With LDA, we obtain for CdS in No. 186 a mean electron effective mass of 0.08 m_e. In the lab, CdS (phase not stated) shows an electron mass of 0.2 m_e (isotropic). Calculations on Sr2TiMnO6 in No. 225 with LDA (remark: doubtful) yield a mean electron effective mass of 0.50 m_e. Calculations on Pb2HfSnO6 in No. 107 with SCAN yield a mean electron effective mass of 0.33 m_e. Calculations on Na2YTe2F in No. 65 with PBE yield a mean electron effective mass of 0.33 m_e. With PBEsol, we obtain for zinc-blende ZnS (+1.6% uniaxial strain along [001], other dimensions held) a mean electron effective mass of 0.17 m_e. Measurements on unstrained ZnS (cubic, F-43m) find an electron mass of 0.34 m_e. Calculations on BiPb2TaO6 in No. 225 with PBE yield a mean electron effective mass of 0.34 m_e. With PBEsol, we obtain for zinc-blende SiGe in F-43m (+1% uniaxial strain along [111]) (remark: doubtful: the k-points may have missed a band edge, or a crossing of bands) a mean electron effective mass of 0.28 m_e. Calculations on anatase TiO2 (+1.6% biaxial strain in the (100) plane) with LDA+U yield a mean electron effective mass of 0.64 m_e. Measurements on unstrained TiO2 (anatase, I41/amd) find an electron mass of 1 m_e (approximate). With PBE, we obtain for Sc2GaIn3N6 in No. 8 a mean electron effective mass of 0.18 m_e. Calculations on NiWO4 in P2/c (-3.6% uniaxial strain along [001], other dimensions held) with PBEsol (remark: doubtful: the gap is so narrow that the bands may be inverted) yield a mean electron effective mass of 0.92 m_e. Calculations on Sc2YAlO6 in No. 146 with LDA yield a mean electron effective mass of 3.72 m_e. Calculations on LaTeCl in P4/nmm (-1.2% uniaxial strain along [110]) with AM05 yield a mean electron effective mass of 0.40 m_e. With r2SCAN+D3(BJ), we obtain for MgSn5O6 in No. 99 (+1.6% biaxial strain in the (001) plane) a mean electron effective mass of 0.37 m_e. With r2SCAN, we obtain for Ga3Al2As5 in No. 160 a mean electron effective mass of 0.08 m_e. With PBE, we obtain for In2GaAlO6 in No. 187 a mean electron effective mass of 0.22 m_e. With r2SCAN, we obtain for Sn3SiO8 in P2/m a mean electron effective mass of 0.25 m_e. Calculations on MgZn4S5 in I-4m2 with LDA yield a mean electron effective mass of 0.17 m_e. With PBEsol, we obtain for Mg2GeSiN4 in No. 7 (+1.6% uniaxial strain along [100], other dimensions held) a mean electron effective mass of 0.29 m_e. Calculations on MgZnSn2O6 in No. 146 (at 4 GPa) with r2SCAN yield a mean electron effective mass of 0.27 m_e. Calculations on WTeMo2O12 in No. 75 (-2.25% biaxial strain in the (100) plane) with r2SCAN (remark: doubtful) yield a mean electron effective mass of 0.26 m_e. With PBE, we obtain for BaSnZr2O6 in No. 25 (-2.4% biaxial strain in the (010) plane) a mean electron effective mass of 0.82 m_e. Calculations on Cd2Sn2GeO8 in C2/m with r2SCAN yield a mean electron effective mass of 0.22 m_e. Calculations on Cs4CdPb3Br12 in No. 229 with r2SCAN yield a mean electron effective mass of 0.30 m_e. With r2SCAN, we obtain for CdSn5S6 in No. 6 (+0.75% biaxial strain in the (010) plane) a mean electron effective mass of 0.35 m_e.